{"compound": "Ca3SeS2", "space_group": "P-3m1", "method": "r²SCAN", "static k value": 11.0}